{"compound": "Pd2SnP", "space_group": "Pnma, no. 62", "method": "PBEsol", "N(E) within ~0.4 eV of EF [states/eV per atom]": 0.291}
{"compound": "Zr3Pd2NiAl3", "space_group": "P-62m, no. 189", "method": "PBEsol", "N(E) within ~0.4 eV of EF [states/eV per atom]": 0.549}